| Compound | Space group | Functional | Remark | Result |
|---|---|---|---|---|
| Hg8Zn3CoTe12 | P1 | r2SCAN+rVV10 | - | maximum local magnetic moment 2.26 Bohr magnetons; spontaneous magnetization 0.00 T; FM stabilisation energy against the most favourable competing order -18 meV per magnetic atom |
| ScCo3 | Pm-3m | r2SCAN meta-GGA | - | bulk modulus B0 144 GPa |
| Ru₃Al₂Si₄ | Cmcm | r2SCAN meta-GGA | - | volume per atom 14 Å³ per atom |
| Hf3Zr5N2 | Ibam | r2SCAN meta-GGA | - | bulk modulus B0 129 GPa |
| Ga₂TeS₂ | Cc | r2SCAN meta-GGA | no self-trapped carrier was found | EST(h⁺) 0.00 eV |
| Ti₂SnO₆ | P3̄1m | r2SCAN meta-GGA | - | electronic part of the relative permittivity at the r²SCAN level 5.65 |
| LiLaAl | Imma | r2SCAN meta-GGA | - | formation enthalpy -0.3 eV atom⁻¹ |
| CsGdZnTe₃(010) | Cmcm | band alignment (HSE06, as a correction to r2SCAN+rVV10) | - | lowest carrier injection barrier from InP calculated with the HSE06 hybrid functional -2.44 eV; HSE06 valence band offset (hole barrier) from InP at the most stable surface -2.44 eV; ΔEc relative to InP (HSE06, most stable surface) 3.06 eV |